* (2×1) Si(100) with one chlorine atom chemisorbed on each atom of the surface dimers, etch step (*Si)2(*SiCl)Si• + PF5(g) → (*Si)2(*SiCl)SiF + PF4(g) (the dangling bond taking F from PF5), simulation box with 1.18 nm² in-plane area: RPBE//r²SCAN+rVV10 (remark: r2SCAN+rVV10 missed its lab check on barriers; semilocal DFT tends to lower or remove radicals' barriers) activation energy Ea with respect to the adsorbed reactant state 0.86 eV, saddle-point energy relative to the separated-reactant asymptote 0.97 eV, reverse barrier from the adsorbed products 1.28 eV, maximum energy increase from any state to any later state along the reaction path, counting desorption 0.97 eV
* OH-terminated SiO2(101) (α-cristobalite, single silanols, 4.9 OH nm⁻²), etch step (*O)3Si(CH3) + H2O(g) → (*O)2Si(CH3)(OH) + *OH (H2O breaking the Si-O back bond), simulation box with 1.63 nm² in-plane area: HSE06-D3(BJ)//r²SCAN+rVV10 (remark: r2SCAN+rVV10 missed its lab check on barriers) activation energy Ea with respect to the adsorbed reactant state 2.23 eV
* otherwise H-covered Ge(001)-2×1, reaction In(CH3)3(g) → In(CH3)2* + CH3* (dissociative adsorption) at the two atoms of one dimer (bare Ge and bare Ge), 2.56 nm² cell: r²SCAN+rVV10 (remark: this method missed its lab check on barriers; no saddle was found; the barrier from the intact adsorbed state is unknown) activation energy from the start of the reaction path 0.00 eV
* β-Si3N4(0001) with 6.0 F and 6.0 NH per nm², etch step H(g) → H (on the site's own Si), with the surface's N-Si parted (the first reaction of H• near the Si-N back bond (to *NH) of (*N)2(*NH)SiF), 1.50 nm² cell: rev-vdW-DF2//r²SCAN+rVV10 (remark: r2SCAN+rVV10 missed its lab check on barriers; a lower path may exist; another bond may react more easily; semilocal DFT tends to lower or remove radicals' barriers; the saddle may be that of another motion) activation energy Ea with respect to the adsorbed reactant state 0.97 eV, saddle-point energy relative to the separated-reactant asymptote 0.88 eV, ΔE‡_rev -0.02 eV, overall energy barrier (largest rise from any state to a later one) 0.99 eV
* otherwise hydrogen-covered germanium (001)-(2×1) surface, reaction B2H6(g) → BH3* + BH3(g) (dissociative adsorption; one BH3 stays on the Ga atom) at the two atoms of one dimer (bare Ge and bare Ga), slab model with a 2.56 nm² lateral cell: HSE06-D3(BJ)//r²SCAN+rVV10 with a ωB97M-V cluster correction (remark: r2SCAN+rVV10 missed its lab check on barriers; the products lie above the transition state; the saddle covers only part of the step) energy barrier measured from the adsorbed state 0.65 eV, ΔETS with reactants at infinite separation as reference 0.26 eV, energetic span δE, max(Ej − Ei) with state j after state i, desorption included 0.98 eV
* F-covered monoclinic ZrO2(-111), 18.0 F atoms/nm², ligand transfer F* + B(CH3)3 → CH3* + BF(CH3)2, which hands CH3 to a top Zr atom (originally bonded to 5 F and 3 O), periodic surface cell, 1.33 nm² in area: r²SCAN+rVV10 (remark: this method missed its lab check on barriers; the starting site has a lower form; the surface is metastable, as it has a lower form) energy barrier from the adsorbed state 1.25 eV, saddle-point energy relative to the separated reactants 0.85 eV, reverse barrier from the adsorbed products 0.33 eV, highest overall barrier between any state and a later state, with the desorption step counted 1.25 eV
* otherwise clean Si0.5Ge0.5(001)-2×1, strained to the lattice of Si (−2.0%), reaction SiCl2* → SiCl* + Cl* (decomposition of an adsorbed fragment; the group's Cl moves to a surface Si atom that is two bonds from its site) bridging the two atoms of one dimer (Si and Si), 2.36 nm² cell: rev-vdW-DF2//r²SCAN+rVV10 (remark: r2SCAN+rVV10 missed its lab check on barriers; may be too high, as neighbouring dimers tilt alike at a saddle; one random arrangement of the alloy) activation energy 0.35 eV, backward reaction barrier 0.49 eV
* adsorbate-free InP(111)A in its (2×2) phase, reaction Zn(CH3)2(g) → ZnCH3* + CH3* (dissociative adsorption; ZnCH3 goes to the P atom and CH3 to the In atom) at two bonded surface atoms (bare In and bare P), slab model with a 1.80 nm² lateral cell: HSE06-D3(BJ)//r²SCAN+rVV10 (remark: r2SCAN+rVV10 missed its lab check on barriers) energy barrier measured from the adsorbed state 0.06 eV, ΔETS with reactants at infinite separation as reference -0.59 eV, backward reaction barrier 1.44 eV, overall energy barrier (largest rise from any state to a later one) 0.06 eV
* SiC (4H polytype, (0001) surface, each top Si singly H-terminated), etch step (*C)3Si• + ClF3(g) → (*C)3SiF + ClF2(g) (the dangling bond taking F from ClF3), simulation box with 0.98 nm² in-plane area: r²SCAN+rVV10 (remark: this method missed its lab check on barriers; no saddle was found; on the hexagonally stacked one of this polytype's two terraces; semilocal DFT tends to lower or remove radicals' barriers) activation energy relative to the start of the reaction path 0.00 eV